First-principles data

At the vdW-DF3-opt1 level, AlInTe2 in Cm, #8 shows a density of electronic states g(E) within roughly 0.4 eV on either side of the Fermi level of 0.246 states/eV per atom. According to HSE, MgYAgAu in I4/mmm, #139 has a density of electronic states g(E) within roughly 0.4 eV on either side of the Fermi level of 0.441 states/eV per atom, a frequency of the highest optical mode at Γ in the computed cell of 214.7 cm⁻¹ and an E_mix (ref. MgYAu2 and MgYAg2, both P4/mmm) of -11.17 meV per atom. According to GGA-PBEsol, Mg4Cu4As3P in I4mm, #107 has a density of electronic states g(E) within roughly 0.4 eV on either side of the Fermi level of 0.079 states/eV per atom, a modulus of rigidity (Hill average) of 37.66 GPa, a Young's modulus E in the Hill approximation of 98.88 GPa, a frequency of the highest optical mode at Γ in the computed cell of 293.0 cm⁻¹, an E_mix (ref. MgCuAs and MgCuP, both P4/nmm) of 3.343 meV per atom and a Voigt-Reuss-Hill Poisson ratio ν_VRH of 0.313. At the HSE level, ScMn2Si2 in I4/mmm, #139 shows a density of electronic states g(E) within roughly 0.4 eV on either side of the Fermi level of 0.281 states/eV per atom, a spin polarization around the Fermi energy of -26.44 % and a largest single-site spin moment (m_max) of 3.997 Bohr magnetons. According to r²SCAN+D3(BJ), ZrSiTe in P4/nmm has a density of electronic states g(E) within roughly 0.4 eV on either side of the Fermi level of 0.210 states/eV per atom and a frequency of the highest optical mode at Γ in the computed cell of 340.7 cm⁻¹. At the r²SCAN+D3(BJ) level, SrIn5Pd2 in Immm, #71 shows a density of electronic states g(E) within roughly 0.4 eV on either side of the Fermi level of 0.319 states/eV per atom. At the GGA-PBEsol level, In4Te3N in Pm-3m, #221 shows a density of electronic states g(E) within roughly 0.4 eV on either side of the Fermi level of 0.406 states/eV per atom, a modulus of rigidity (Hill average) of 21.89 GPa, a Young's modulus E in the Hill approximation of 57.82 GPa, a frequency of the highest optical mode at Γ in the computed cell of 159.1 cm⁻¹, a Voigt-Reuss-Hill Poisson ratio ν_VRH of 0.321 and a polycrystalline longitudinal elastic wave velocity v_l of 3.478 km s⁻¹. According to PBEsol+SOC, Fe2InB2 in Cmmm has a density of electronic states g(E) within roughly 0.4 eV on either side of the Fermi level of 0.479 states/eV per atom, a largest single-site spin moment (m_max) of 1.148 Bohr magnetons and a largest single-atom μ_orb (magnitude) of 0.020 Bohr magnetons.